Computed values

ScPtNiGa (P-6m2) / MACE-MPA-0 (machine-learned potential) / second-order elastic constant C44: 50.64 GPa / isotropic Poisson ratio (VRH): 0.327 / longitudinal wave speed c_L in a polycrystal: 4.561 km s⁻¹ / transverse sound velocity v_t of the polycrystalline aggregate: 2.315 km s⁻¹ / θ_D^el: 305.6 K